Computed values

SrCa2Bi2 (P-3m1) was studied in r2SCAN+rVV10, where its mh* (ab plane) equals 1.9 mₑ and its mh* (∥ c) equals 0.21 mₑ.
KNpCl5 (C2/c) was studied in r2SCAN+rVV10, where its volume equals 31 A^3/atom.
Within r2SCAN, NiPtCuSn (F-43m) is found to have a n(Ni 3d) per atom summed over filled states of 9.0, an EF-referenced center of mass of the occupied Ni 3d partial DOS of -1.56 eV, a n(Pt 5d) per atom summed over filled states of 9.2, an EF-referenced center of mass of the occupied Pt 5d partial DOS of -3.97 eV, a n(Cu 3d) per atom summed over filled states of 9.8 and an EF-referenced center of mass of the occupied Cu 3d partial DOS of -2.82 eV.
FePd (P4/nmm) was studied in r2SCAN, where its ρλ along the worst axis equals 15.2 ×10⁻¹⁶ Ω m² and its current spin polarisation P equals 50 %.